LiTlO2 (R-3m) | r2SCAN+rVV10 | cell volume per atom: 11.7 Å³ per atom
20 µm of 4H-B2AsP, doped to 7e15 cm⁻³ | DFT (PBEsol) | formation enthalpy from the binaries: 24.9 meV per atom
BAs incorporating 40% BP and 10^17.3 beryllium atoms per cm³, grown at 900 °C with anion share 0.5 under a hydrogen pressure of 10^−1 bar and subsequently heat-treated at 700 °C | VASP (PBEsol with hybrid band edges) (remark: an upper limit) | log₁₀ of the charge carried by compensating defects in e per cm³: 12
monoclinic PdPtIn (C2/m) | r2SCAN meta-GGA | volumetric mass density: 13.88 g/cc | energy above the convex hull of competing phases: 23 meV per atom | cohesion energy: 4.58 eV/atom | D(E_F): 0.29 per eV per atom
GaAl3P2Se2 (R3m), (11-20) surface | HSE06, with the vacuum from r2SCAN+rVV10 | HSE06-calculated ionization energy (IE): 5.38 eV | HSE06 electron affinity: 3.57 eV
tetragonal GdPt7Pb2 (I4/mmm) | r2SCAN meta-GGA (remark: the magnetic order is undecided) | maximum on-site magnetic moment: 6.98 μ_B | spontaneous magnetization: 0.00 T | magnitude of the spin polarization at the Fermi level: 0.0 % | energy by which FM order is favored over the best competing order: -2 meV per magnetic atom
triclinic Be4Al5B11O28 (P1) | DD-r2SCANH | calculated E_gap: 10.43 eV
(112)-oriented orthorhombic BaPtCd2 surface (Cmcm) | DFT (PBE) | E_vac − E_F: 3.00 eV
tetragonal LiGaSi2N4 (I-42m) | r2SCAN meta-GGA | cell volume per atom: 9.8 Å³ per atom
Si: the Si(001) surface with 1 B, 2 Cl and 3 Si added, structure 68728f | Our DFT code (PBEsol) | net change in energy since the start: -2.23 eV
cubic K2HfTeO6 (Fm-3m) | HSE06 hybrid DFT | calculated min. direct gap: 4.49 eV
(001)-oriented tetragonal BaIr2As2 surface (I4/mmm), another cut | r2SCAN meta-GGA | E_surf: 0.69 J/m2
tetragonal ordered ZnTe0.2Se0.8 (I-4) | the study of doping limits (r2SCAN+rVV10, against HSE06's band edges) | n-type doping limit below the conduction band minimum: 0.05 eV | Fermi-level limit for hole doping, measured upward from the top of the valence band: -0.30 eV
tetragonal Lu2Pd (I4/mmm) | r2SCAN meta-GGA | cell volume per atom: 23.6 Å³ per atom
SiC: 4H-SiC with 3 C and 1 H added, and 1 Si removed, in charge state +1, structure e616f9 | r2SCAN meta-GGA | net change in energy since the start: -1.23 eV
HfO2: polar orthorhombic HfO2 with 3 O removed, in charge state +2, structure 8364a6 | Our DFT code (PBEsol) | net change in energy since the start: 0.49 eV